First-principles data

Lu3YO6 [Ia-3] | r2SCAN | E_form: -3.86 eV per atom
dinickel germanide [C2/c] | r2SCAN | E_form: -0.24 eV per atom [lab value: Ni2Ge (Pnma): formation enthalpy = -26.3 kcal/mol (298 K)]